Simulation summary

Within PET-MAD-S 1.6 (machine-learned potential), a (101)-oriented surface of gamma titanium aluminide (film thickness 9.2 Å) is found to have a surface energy of 1.87 J/m².
A neutral Te self-interstitial (Te_{i}) in Y2TeO6 (space group R-3) (relative to the pure elements, supercell of 36 atoms) was studied in DFT-PBEsol, where its formation energy equals 1.95 eV.
CsSnI2Br perovskite (space group P4/mmm) was studied in DFT-PBEsol, where its bulk modulus equals 18 GPa.
A (100)-oriented surface of ZrTiN2 (space group Pmmn) (film thickness 4.6 Å) was studied in DFT-PBE, where its work function equals 3.47 eV.